{"formula": "OH₂I₂", "sg": "P2₁", "xc": "r²SCAN+D4", "ΔE_f [eV per atom]": -0.59}